compound, symmetry, system, method, result
orthorhombic Nb2CN, #44, "(001) biaxial strain, ε = +0.5%", GGA-PBE, longest C bond length in the first coordination shell 2.274 Å; strain component in the direction normal to (001) -0.289 %
monoclinic GeSi9C2, #8, "(010) biaxial strain, ε = -1.5%", r²SCAN, longest C bond length in the first coordination shell 2.073 Å; strain component in the direction normal to (010) 0.850 %
orthorhombic SnSi2CGe2, #44, uniaxial strain ε = +2.4% along [010], LDA, longest C bond length in the first coordination shell 1.886 Å; average transverse strain -0.562 %
orthorhombic ZrHf4CN4, #44, "(001) biaxial strain, ε = -2.4%", r²SCAN, longest C bond length in the first coordination shell 2.286 Å; strain component in the direction normal to (001) 1.641 %
Ti3CN2, Immm, -, r²SCAN, longest C bond length in the first coordination shell 2.131 Å
orthorhombic Si7C9, #25, -, r2SCAN+rVV10, longest C bond length in the first coordination shell 1.716 Å
orthorhombic NbTa3C4, #65, -, GGA-PBE, longest C bond length in the first coordination shell 2.252 Å
Ta2CS, Amm2, +2.4% biaxial strain in the (001) plane, GGA-PBEsol, longest C bond length in the first coordination shell 2.295 Å; strain component in the direction normal to (001) -2.626 %
Zr6Al2CO, C2/m, +2.4% biaxial strain in the (001) plane, GGA-PBEsol, longest C bond length in the first coordination shell 2.310 Å; strain component in the direction normal to (001) -1.589 %
monoclinic GeC3Si6, #8, "(001) biaxial strain, ε = -1%", GGA-PBEsol, longest C bond length in the first coordination shell 2.015 Å; strain component in the direction normal to (001) 0.803 %
orthorhombic PbSi4CGe4, #44, "(001) biaxial strain, ε = +1%", r²SCAN, longest C bond length in the first coordination shell 2.091 Å; strain component in the direction normal to (001) -0.881 %
monoclinic ZnAg2C4N4S4, #15, uniaxial strain ε = +1.5% along [100], GGA-PBEsol, longest C bond length in the first coordination shell 1.178 Å; average transverse strain -0.710 %